Simulation summary

Calculations on low-density a-InGaZnO₄ containing one V_O, ρ = 4.75 g cm⁻³ (EF at CBM, ½O₂ as reference state, 168-atom structure no. 5) with DFT-r2SCAN (remark: a learned potential made the glass; not checked against measurements; corrected for the glass's own relaxation) yield a lowest formation energy plus long-range migration barrier (charge +2) of 4.13 eV.